| compound | space group | theory | result |
|---|---|---|---|
| monoclinic K4OSe | P21/c | r2SCAN+rVV10 | electron band mass 0.38 m_0 |
| tetragonal Cd2SbCl | I-42d | r2SCAN+rVV10 | valence-band hole effective mass within the ab plane 2.7 m_0; hole mass parallel to the c-axis 0.77 m_0 |
| orthorhombic Y2IrPtIn4 | Amm2 | r2SCAN | average volume per atom 22 Å³/atom |
| Li2Sc2NpS6 | C2/m | r2SCAN | Sc NQCC (absolute value) 4.95 MHz; highest ν_NQR(Sc) 1.05 MHz |